DFT results

| crystal | symmetry | theory | formation energy from the elements [eV per atom] |
|---|---|---|---|
| Cs3KH4 | Cmmm | AM05 | -0.1 |
| ScGaAlN3 | I4mm | PET-OMat-S (machine-learned potential) | -1.0 |